Calculated properties

## SnPdRhSrSb (space group P4/nmm, #129)
r²SCAN results
density ρ: 7.87 g/cm^3

## LiEr2(SO4)2F3 (space group Pbcn)
r²SCAN results
density ρ: 5.26 g/cm^3